First-principles data

Q: What does HSE give for a chlorine substitutional on selenium in GeAsSe (space group C2/m) (remark: further charges may be stable)?
A: The charge-state transition level (1+/1-) referenced to the VBM is 0.72 eV and the charge-state transition level (1+/1-) under the CBM is 0.37 eV.

Task: estimate the r2SCAN + SOC result for CrFe (space group P4/nmm).
Answer: μ<sub>orb</sub> of Cr (spins ∥ [−0.02 0 1]) -0.008 μ_B, μ<sub>orb</sub> of Fe (spins ∥ [−0.02 0 1]) 0.057 μ_B, μ<sub>orb</sub> of Cr (spins ∥ [1 0 0.01]) -0.012 μ_B and μ<sub>orb</sub> of Fe (spins ∥ [1 0 0.01]) 0.054 μ_B